Calculated properties

amorphous indium gallium zinc oxide with an atomic ratio of In:Ga:Zn = 2:1:2, O atom (bonded to 2 In and 1 Zn; to 2 In and 2 Zn without the defect; 3.98 Å from the defect) at interstitial H (charge -1; as a hydroxyl; nearest metals Zn at 2.3 Å, Zn at 2.4 Å, In at 2.4 Å, Zn at 2.5 Å and Ga at 3.3 Å) by LAK on r2SCAN geometries (remark: such values missed their lab check; a learned potential made the glass; it may ionize in a larger cell; metals trap two of the electrons, and in HSE06 such forms are almost never as stable as charge +1) => C_Q(¹⁷O) 3.73 MHz
amorphous gallium-zinc oxide (1:5 Ga:Zn), O atom (bonded to 1 Ga and 3 Zn at 1.95 to 2.02 Å), pristine, quenched model 3 by r2SCAN with semicore states (remark: such values missed their lab check; a learned potential made the glass) => C_Q(¹⁷O) -1.42 MHz
amorphous indium-zinc oxide (2:1 In:Zn), O atom (bonded to 3 In and 1 Zn; 3.72 Å from the defect) at an O vacancy holding two H (charge +2; as one H on metal and a hydroxyl; the missing O was bonded to 4 In; nearest metals In at 1.9 Å, In at 2.4 Å, In at 2.5 Å, In at 2.9 Å and Zn at 3.5 Å) by HSE06 on r2SCAN geometries (remark: such values missed their lab check; a learned potential made the glass) => C_Q(¹⁷O) 1.84 MHz
amorphous Ga-Zn oxide (Ga:Zn = 2:1), O atom (bonded to 1 Ga and 2 Zn; 2.58 Å from the defect) at interstitial H (charge -1; as H on metal; nearest metals Ga at 1.6 Å, Ga at 2.7 Å, Zn at 3.0 Å, Zn at 3.0 Å and Ga at 3.1 Å) by DFT (r2SCAN) (remark: such values missed their lab check; a learned potential made the glass; usually not the lowest form at this charge) => C_Q(¹⁷O) 5.02 MHz, EFG asymmetry parameter η 0.79
amorphous Ga-Zn oxide (Ga:Zn = 5:1), O atom (bonded to 3 Ga at 1.86 to 1.91 Å), defect-free, quenched sample 4 by r2SCAN with semicore states (remark: such values missed their lab check; a learned potential made the glass) => C_Q(¹⁷O) 5.44 MHz
amorphous indium gallium zinc oxide with an atomic ratio of In:Ga:Zn = 1:3:6, O atom (neighbours Ga at 1.87 Å (which has 5 O), Zn at 1.87 Å (4 O), Zn at 2.00 Å (5 O); 3.89 Å from the defect) at an O vacancy holding one H (charge -1; as H on metal; the missing O was bonded to 1 In, 1 Ga and 2 Zn; nearest metals Zn at 1.5 Å, Ga at 1.7 Å, Zn at 2.0 Å, In at 2.6 Å and Ga at 3.5 Å) by HSE06 on r2SCAN geometries (remark: such values missed their lab check; a learned potential made the glass; metals trap two of the electrons, and in HSE06 such forms are almost never as stable as charge +1) => C_Q(¹⁷O) 5.94 MHz, EFG asymmetry parameter η 0.47
amorphous indium gallium zinc oxide with an atomic ratio of In:Ga:Zn = 2:3:1, O atom (bonded to 2 Ga and 1 Zn; 2.97 Å from the defect) at an O vacancy holding one H (charge +1; as H on metal; the missing O was bonded to 2 Ga and 1 Zn; nearest metals Ga at 1.7 Å, Ga at 1.7 Å, Zn at 2.6 Å, Ga at 3.5 Å and Zn at 3.5 Å) by DFT (r2SCAN) (remark: such values missed their lab check; a learned potential made the glass; includes a lasting rearrangement of the glass) => C_Q(¹⁷O) 5.23 MHz, EFG asymmetry parameter η 0.46
amorphous In-Ga-Zn oxide (In:Ga:Zn = 1:4:1), O atom (bonded to 1 Ga and 3 Zn at 1.84 to 2.16 Å), defect-free, quenched sample 8 by LAK on r2SCAN geometries (remark: such values missed their lab check; a learned potential made the glass; the sign means little, as η is near 1) => C_Q(¹⁷O) -3.17 MHz
amorphous indium gallium zinc oxide with an atomic ratio of In:Ga:Zn = 3:2:1, O atom (bonded to 1 In and 2 Ga; 2.74 Å from the defect) at an O vacancy (charge 0; the missing O was bonded to 2 In and 2 Ga; nearest metals Ga at 1.7 Å, Ga at 1.8 Å, In at 2.0 Å, In at 2.4 Å and In at 3.5 Å) by DFT (r2SCAN) (remark: such values missed their lab check; a learned potential made the glass; includes a lasting rearrangement of the glass) => C_Q(¹⁷O) 4.84 MHz, EFG asymmetry parameter η 0.55
amorphous indium gallium zinc oxide with an atomic ratio of In:Ga:Zn = 2:1:3, O atom (bonded to 2 In and 2 Zn; 3.32 Å from the defect) at an O vacancy (charge +2; the missing O was bonded to 2 In and 1 Zn; nearest metals Zn at 2.1 Å, In at 2.4 Å, In at 2.8 Å, Zn at 3.1 Å and Zn at 3.1 Å) by DFT (r2SCAN) (remark: such values missed their lab check; a learned potential made the glass; includes a lasting rearrangement of the glass) => C_Q(¹⁷O) 2.18 MHz, EFG asymmetry parameter η 0.32
amorphous indium-zinc oxide (1:5 In:Zn), O atom (bonded to 1 In and 3 Zn; 2.92 Å from the defect) at an O vacancy holding two H (charge 0; as two H on metals; the missing O was bonded to 2 In and 2 Zn; nearest metals Zn at 1.9 Å, In at 2.2 Å, In at 2.5 Å, Zn at 2.7 Å and Zn at 3.6 Å) by LAK on r2SCAN geometries (remark: such values missed their lab check; a learned potential made the glass) => C_Q(¹⁷O) 1.92 MHz
amorphous indium gallium zinc oxide with an atomic ratio of In:Ga:Zn = 5:1:6, O atom (bonded to 3 In and 1 Zn; 3.96 Å from the defect) at interstitial H (charge +1; as a hydroxyl; nearest metals Zn at 2.2 Å, In at 2.5 Å, Zn at 2.5 Å, In at 2.5 Å and In at 2.6 Å) by DFT (r2SCAN) (remark: such values missed their lab check; a learned potential made the glass) => C_Q(¹⁷O) 1.92 MHz, EFG asymmetry parameter η 0.28
amorphous In-Ga oxide (In:Ga = 1:5), O atom (bonded to 3 Ga at 1.86 to 1.87 Å), defect-free, quenched sample 3 by LAK on r2SCAN geometries (remark: such values missed their lab check; a learned potential made the glass) => C_Q(¹⁷O) 5.60 MHz
amorphous indium-gallium oxide (1:1 In:Ga), O atom (bonded to 2 In and 2 Ga; 3.87 Å from the defect) at an O vacancy holding one H (charge -1; as H on metal; the missing O was bonded to 3 In and 1 Ga; nearest metals Ga at 1.5 Å, In at 2.4 Å, In at 2.4 Å, In at 2.5 Å and Ga at 3.6 Å) by LAK on r2SCAN geometries (remark: such values missed their lab check; a learned potential made the glass; it may ionize in a larger cell; metals trap two of the electrons, and in HSE06 such forms are almost never as stable as charge +1) => C_Q(¹⁷O) 3.94 MHz
low-density non-crystalline InGaZnO4 (mass density 5.53 g/cm³), O atom (bonded to 2 In and 1 Ga; 2.57 Å from the defect) at an O vacancy with one H 2.6 Å away (charge -1; as H on metal; the missing O was bonded to 2 In and 1 Zn; the metals nearest to the vacant site are In at 1.5 Å, In at 1.9 Å, Zn at 3.3 Å, Zn at 3.4 Å and Zn at 3.5 Å) by LAK on r2SCAN geometries (remark: such values missed their lab check; a learned potential made the glass; the structure isn't a minimum in HSE06; metals trap two of the electrons, and in HSE06 such forms are almost never as stable as charge +1) => C_Q(¹⁷O) 5.43 MHz
amorphous indium-zinc oxide (1:1 In:Zn), O atom (bonded to 1 In and 3 Zn at 1.93 to 2.12 Å), pristine, quenched model 6 by r2SCAN with semicore states (remark: such values missed their lab check; a learned potential made the glass) => C_Q(¹⁷O) -2.65 MHz